Computed values

monoclinic H6AlO4I (C2/c, #15), Si_{Al}, 1 of 4 replaced by HSE06 (remark: doubtful: it includes the strain energy of another functional's geometry) => substitution energy 5.13 eV
orthorhombic In2AsPS6 (Imm2, #44) by revTPSS (remark: doubtful: it includes the strain energy of another functional's geometry) => energy of formation -0.13 eV/atom
tetragonal TiIr2In (P4/mmm, #123) by r2SCAN => density of states within about 0.2 eV of the Fermi level 0.365 states/eV per atom, mean Fermi velocity 6.356 10⁵ m/s
tetragonal FeCu2Al4 (I4/mmm, #139) by WC => computed band gap 0.00 eV